First-principles data

We ran r2SCAN molecular dynamics on one impact of a neutral 5 eV H atom on rearranged a-Si3N4 slab with NH2 and NH species (incident along the normal, on a line that passes 1.12 Å from N 4.2 Å below the top and 0.41 Å from Si 5.2 Å below the top, slab at 0 K, depths below the host's highest atom, negative above it) (remark: the total energy wasn't well conserved; one trajectory, not a mean; a learned potential made the glass) and found that its kinetic energy of the projectile at t = 12.5 fs is 4.84 eV, its kinetic energy of the projectile at t = 14.6 fs is 4.10 eV, its kinetic energy of the projectile at t = 18.1 fs is 1.05 eV, its kinetic energy of the projectile at t = 23.1 fs is 3.80 eV, its kinetic energy of the projectile at t = 34.5 fs is 3.54 eV and its kinetic energy of the projectile at t = 46.3 fs is 3.87 eV.

We ran scalar-relativistic ωB97M-V on an isolated pair of neutral Mg and Zn atoms (lowest electronic state found, relative to the separate atoms) (remark: not checked against measurements) and found that its pair interaction energy at an interatomic distance of 3 Å is 0.069 eV.

When the reaction CNH* → CN* + H* on Al-terminated RuAl(100) is calculated with RPBE//rev-vdW-DF2 (remark: not checked against measurements), the ΔE_rxn (species adsorbed separately) is -0.57 eV.

When an O vacancy near the (11-20)-oriented 4H-SiC/SiO2 interface (0.0 Å into the amorphous SiO2 from interface 1, total charge 0, reaction: Si-Si + H2 → Si-H + H-Si) is calculated with r2SCAN + transition-state theory with a kT/h prefactor (remark: one path at one site in one model; may include a change elsewhere in the stack; the reactants have a lower arrangement; not checked against measurements), the lg(kf/s⁻¹), ZPE-corrected, at 125 °C is -10.0 and the lg(kf/s⁻¹), ZPE-corrected, at 400 °C is -0.4.

When the reaction Si-CH3 + HCl → Si-Cl + CH4 of one molecule with one Si-CH3 bond in Si22C22O33H66 supercell representing low-k OSG (SiCOH) with one terminal methyl per Si (at one 1.85 Å bond picked for a low product, with the attacked Si bonded to 2 O and 2 C, and the leaving C to 3 H and 1 Si at angles of 110°, 111° and 112° to the bond) is calculated with PBE0-D3(BJ) on r2SCAN+rVV10 geometries (remark: the same calculation in r2SCAN+rVV10 missed its lab check on reaction energies; the glass is a bond-switching model), the net reaction energy (zero at infinitely separated molecule and glass, byproduct evolved as free gas, exothermic negative) is -1.19 eV.

When the reaction H* + H* → H2(g) (recombinative desorption) at two neighbouring atoms of a step's edge (Si-H and Si-H) on H-covered 4H-SiC(000-1) with bilayer steps (2.62 nm² cell) is calculated with RPBE//r2SCAN+rVV10 (remark: not checked against measurements; a structure isn't fully relaxed; its electronic state is in doubt), the ΔE_rxn (separated products) is 2.79 eV and the desorption energy E_des (gaseous product) is -0.03 eV.

We ran optB88-vdW//r2SCAN+rVV10 on the reaction MoCl5 → MoCl5* (between the inhibitors) at a full inhibitor layer of butylamine (bound by BuNH2 → C4H10N* + ½ H2; 6.1 per nm²), less one molecule per cell, on clean (110) surface of tungsten (1.48 nm² cell) (remark: not checked against measurements; the top may be a constrained point on the way into the layer) and found that its apparent barrier (transition state vs. separated reactants) is -0.90 eV.

When antisite nitrogen on the gallium sublattice in GaN (net spin 1 μB at charge +1 and 0 μB at charge 0) is calculated with DD-r2SCAN (remark: such values missed their lab check), the lattice relaxation energy in charge state +1, starting from the relaxed structure of charge state 0 is 0.69 eV, the mean number of phonons emitted (Huang–Rhys factor) on relaxing in charge state +1 from the charge 0 geometry is 16, the effective phonon energy ħΩ in charge state +1, along the +1/0 configuration coordinate is 38 meV, the lattice relaxation energy in charge state 0, starting from the relaxed structure of charge state +1 is 0.67 eV, the mean number of phonons emitted (Huang–Rhys factor) on relaxing in charge state 0 from the charge +1 geometry is 17 and the effective phonon energy ħΩ in charge state 0, along the +1/0 configuration coordinate is 34 meV.

We ran HSE06 hybrid DFT on an O vacancy with added NH near the a-HfO2/a-In2O3 interface (6.5 Å into the amorphous In2O3 from interface 1) (remark: one site in one model; a metastable level; the glass itself may hold the carrier; the passivant doesn't stay bonded at the defect; this method missed its lab check) and found that its defect level (+2/+1) above EV of a-In2O3 is 1.57 eV and its defect level (+1/0) above EV of a-In2O3 is 1.33 eV.

We ran r2SCAN+rVV10 on the reaction Ru(tmm)(CO)3 → Ru(tmm)(CO)2* + CO* (Ru(tmm)(CO)3 = tricarbonyl(trimethylenemethane)ruthenium) at a full inhibitor layer of butylphosphonic acid (bound by BuPO3H2 → PC4H10O3* + ½ H2; 5.6 per nm²) on clean (100)-oriented TiN surface (1.78 nm² cell) (remark: not checked against measurements; a surface atom is drawn up, over an unknown barrier; from a constrained structure, not a true saddle; its electronic state is in doubt) and found that its apparent barrier (transition state vs. separated reactants) is 10.13 eV, its surface reaction barrier starting from the adsorbed state is 10.49 eV and its change in transition-state energy on inhibition, inhibited minus uninhibited, most favourable site on each surface is 10.90 eV.

We ran r2SCAN molecular dynamics on one impact of a neutral 25 eV Ar atom on clean m-HfO2(-111) (incident along the normal, aimed at a point 0.1 Å from the middle of the widest gap between the top atoms, on a line that passes 0.30 Å from O 2.0 Å below the top and 1.78 Å from Hf 1.5 Å below the top, slab at 0 K, depths below the host's highest atom, negative above it) (remark: one trajectory, not a mean) and found that its kinetic energy of the projectile at t = 1.2 fs is 25.04 eV, its kinetic energy of the projectile at t = 7.1 fs is 24.99 eV, its kinetic energy of the projectile at t = 13 fs is 24.61 eV, its kinetic energy of the projectile at t = 19 fs is 23.23 eV, its kinetic energy of the projectile at t = 25.4 fs is 18.82 eV and its kinetic energy of the projectile at t = 33.2 fs is 6.98 eV.

We ran rev-vdW-DF2 on an ordered monolayer of the phosphonic acid C12H27O3P (R-PO(OH)2 → RPO3H* + ½ H2, R = dodecyl) on bare Rh(111) (remark: this kind of calculation missed its lab check) and found that its grafting density giving the lowest per-molecule energy (of 3.22, 4.02 and 4.6) is 4.02 molecules/nm².

When substitutional aluminum on the silicon site in B20 CoSi is calculated with r2SCAN meta-GGA (remark: not checked against measurements), the relaxation volume ΔV_rel is 2.3 Å³, the dE_f/dε for biaxial strain in the (001) plane, tension positive is -44 meV/% and the strain derivative of the defect formation energy under uniaxial tension along [100] is -16 meV/%.

When charge-compensated Ca-doped tetragonal HfO2 (P42/nmc) with Ca on 9.38% of cation sites and vacancies on 4.69% of O sites (stress-free, one quasi-random Hf29Ca3O61 cell) is calculated with r2SCAN+rVV10 (remark: this method missed its lab check; the polar phase is strongly distorted; a more distorted form of the stress-free polar phase is lower; the tetragonal cell is distorted, and is tetragonal only on average; nearer to cubic than to tetragonal), the relative energy with respect to the ferroelectric Pca2_1 phase is -54.2 meV per formula unit.

When cyclo[CCCHCHCHCH]_ad → CCHCHCHCHC_ad on the (10-15) surface of Ru is calculated with non-spin-polarized r2SCAN+rVV10//rev-vdW-DF2 (remark: the same calculation in rev-vdW-DF2 missed its lab check; these minima needn't be the lowest), the forward activation energy from the local minimum immediately preceding the transition state is 0.538 eV and the ETS − E(local minimum just after the TS) is 1.291 eV.

When an ordered monolayer of the carboxylic acid C11H5F17O2 (R-COOH → RCOO* + ½ H2, R = 1H,1H,2H,2H-perfluorodecyl) on pristine (100) facet of Cu is calculated with rev-vdW-DF2 (remark: this kind of calculation missed its lab check), the grafting density giving the lowest per-molecule energy (of 2.25, 2.63 and 3.16) is 2.63 molecules/nm².

When the reaction cyclo[C(CH2CH3)(SiI3)CHCHCHCH]* → (EtCp)* + SiI3* on Si-terminated NiSi2(111) is calculated with r2SCAN+rVV10//rev-vdW-DF2 (remark: not checked against measurements), the ΔE_rxn (species adsorbed separately) is -1.18 eV.

When the gas-phase reaction SiMe3(NMe2) + H2O → SiMe3(OH) + HNMe2 is calculated with ωB97M-V//PBE0-D3(BJ) (remark: not checked against measurements), the ΔH(298 K) of reaction is -44.6 kJ/mol, the ΔGr at 298 K and 1 bar is -51 kJ/mol, the ΔGr at 500 K and 1 bar is -57 kJ/mol and the ΔGr at 700 K and 1 bar is -62 kJ/mol.

We ran HSE06 hybrid DFT on Co on Zr's site in monoclinic ZrO2 [P21/c] (in its lowest form at each charge) (remark: the supercell may bias an open shell's anisotropy; not checked against measurements) and found that its dE_f/dε_∥ ((001) biaxial strain, tension positive, charge state -2, EF = E_VBM) is -82 meV/% and its rate of change of formation energy with axial tensile strain, stress applied along [100] only, charge -2, electron chemical potential at the valence band maximum is -79 meV/%.

When MoCl5 adsorbed on a full inhibitor layer of 3-hexyne (bound by hexyne + H* → C6H11*; 2.7 per nm²), less one molecule per cell, on amorphous MoO3 slab with a surface OH density of 4.1 per nm², modeling the native oxide on molybdenum (1.46 nm² cell) is calculated with optB88-vdW//r2SCAN+rVV10 (remark: not checked against measurements; one patch of a glass that a learned potential made), the adsorption energy for molecular (undissociated) adsorption, negative if favorable is -1.05 eV.

We ran r2SCAN ΔSCF on r2SCAN+rVV10 geometries on an N atom (in NH; bonded to H, and to O and Si of the surface) of reacted NH (turned into H2NO (with OH from the slab, on Si)) on α-quartz SiO2(0001) with 9.7 geminal silanols per nm² (coverage 0.70 per nm²) (remark: not checked against measurements; other products may be lower) and found that its N 1s BE shift from N with 3 bonded H neighbors in NH3 vapor is 0.22 eV, its initial-state component of the N 1s binding energy shift with respect to N coordinated by 3 H atoms in gaseous NH3 is 2.16 eV and its final-state component ΔE_final of the N 1s shift from N bonded to 3 H in NH3 gas is -1.94 eV.

When the reaction C6H11* + H2O → C6H12O + H* at a full inhibitor layer of 3-hexyne (bound by hexyne + H* → C6H11*; 2.8 per nm²) on Cu2O(100) slab with 5.6 bridge-bonded OH per nm² (native Cu oxide model) (1.43 nm² cell, gas at 10 Pa) is calculated with transition-state theory on r2SCAN+rVV10 (remark: this method missed its lab check on layers' densities and losses; a higher saddle may lie on the way; with estimated vibrations), the lg(A/s⁻¹) for the forward reaction of the adsorbed reactant, T = 250 °C is 12.0 and the log10 of the rate constant from the adsorbed state in s⁻¹ at 250 °C is -7.0.

When a surface Ta atom (bonded to 10 Ta, and to O and C of the adsorbate; level with the adsorbate-free surface's top heavy atom) beside reacted acetic acid (split into C2H3O (on Ta) and OH (on Ta)) on pristine tantalum (110) substrate (coverage 0.81 per nm²) is calculated with PBEsol ΔSCF on r2SCAN+rVV10 geometries (remark: other products may be lower), the Ta 4f7/2 core-level binding energy relative to EF (calibrated against one experimental peak) is 22.10 eV and the Ta 4f7/2 binding energy shift relative to the substrate peak is 0.53 eV.

When a Ga atom (bonded to 4 O; to 5 O without the defect; 2.43 Å from the defect) at an O vacancy holding one H (charge +1; as H on metal; the missing O was bonded to 1 In and 3 Ga; nearest metals Ga at 2.0 Å, Ga at 2.3 Å, Ga at 2.4 Å, In at 2.5 Å and Ga at 3.7 Å) in amorphous InGaZnO4 is calculated with r2SCAN meta-GGA (remark: not checked against measurements; a learned potential made the glass; without the cell's charged background, about 0.2 eV higher per unit of positive charge; with the core hole its sign may differ), the Ga 1s binding energy shift in the initial-state approximation, relative to the Ga mean in the pristine film is 0.33 eV and the initial-state gallium 1s core-electron binding energy minus that of the same atom without the defect is 0.25 eV.

When the gas-phase EI fragmentation pathway Fe(CO)5 + e⁻ → [Fe(CO)4]⁺ + CO + 2e⁻ is calculated with r2SCAN-D4//ωB97X-D3(BJ) (remark: the double hybrid and the other functionals disagree; a ground state's spin is unsure), the thermochemical onset at 0 K is 9.61 eV.

We ran DD-RSH-CAM on substitutional carbon on the sulfur site in CdI2-type HfS2 and found that its closest carbon–sulfur distance, charge state +2 is 1.85 Å, its displacement of C from the lattice site in charge state +2 is 2.14 Å, its closest carbon–sulfur distance, charge state +1 is 1.81 Å, its displacement of C from the lattice site in charge state +1 is 1.49 Å, its closest carbon–sulfur distance, charge state 0 is 1.89 Å and its displacement of C from the lattice site in charge state 0 is 1.38 Å.

When gaseous CF3OCFCF is calculated with ωB97M-V//ωB97X-D3(BJ) (remark: not checked against measurements; a ground state's spin is unsure), the adiabatic ionization energy (AIE) is 9.42 eV.

When gaseous Ir(C5Me5)(C2H4) (name: (ethylene)(pentamethylcyclopentadienyl)iridium) is calculated with ωB97X-D3(BJ), the net Hirshfeld charge on the Ir atom is 0.14 e, the Hirshfeld charge on the pentamethylcyclopentadienyl ligand is 0.10 e and the net charge on the bound ethylene molecule from Hirshfeld population analysis is -0.23 e.

We ran ωB97X-D3(BJ) on gaseous WBr2⁻ (sextet, anion of: tungsten dibromide) (remark: a ground state's spin is unsure) and found that its vibrational wavenumber in the harmonic approximation (mode 1 out of 4, lowest first) is 39 cm⁻¹, its vibrational wavenumber in the harmonic approximation (mode 2 out of 4, lowest first) is 40 cm⁻¹, its vibrational wavenumber in the harmonic approximation (mode 3 out of 4, lowest first) is 187 cm⁻¹ and its vibrational wavenumber in the harmonic approximation (mode 4 out of 4, lowest first) is 226 cm⁻¹.

When Al(CH3)Cl2* dissociation into AlCl2* and CH3* on Mo(321) is calculated with optB88-vdW//rev-vdW-DF2 (remark: the same calculation in rev-vdW-DF2 missed its lab check), the Ea from the adsorbed reactant is 0.40 eV and the ETS relative to the gas-phase reactant is -2.63 eV.

We ran ωB97M-V//ωB97X-D3(BJ) on the gas-phase dissociation HfH3Cl⁻ → HfH3⁻ + Cl (remark: not checked against measurements; a ground state's spin is unsure) and found that its dissociation energy (T = 0 K) is 5.87 eV.

When a 3-atom Au cluster on bare AlN(10-10) (unreacted with the surface) is calculated with rev-vdW-DF2 (remark: the same calculation in r2SCAN+rVV10 missed its lab check), the energy of the heaped or upright form less the flat-lying form is 0.58 eV.